## an O vacancy with added N near the interface of SiO2 on Si(001) (model 2), 0.8 Å into the Si from interface 1
HISS results
remark: one site in one model; includes a wider rearrangement of the stack; its depth differs with its charge; not checked against measurements
passivation reaction energy (negative if exothermic) exchanging atoms with N2 molecules (Fermi level at mid-gap of Si): -1.08 eV
passivation reaction energy (negative if exothermic) from NH3, releasing 3/2 H2 (Fermi level at mid-gap of Si): 0.14 eV

## complex of one oxygen vacancy and one added nitrogen atom near the boundary between an amorphous Al2O3 film and bixbyite-phase In2O3(001), distance to interface 1: 7.3 Å, bixbyite In2O3 side
HISS results
remark: one site in one model; the defect moves or rebonds away from this site; an unsure charge correction; not checked against measurements
passivation reaction energy (negative if exothermic) exchanging atoms with N2 molecules (Fermi level at mid-gap of bixbyite In2O3): 2.83 eV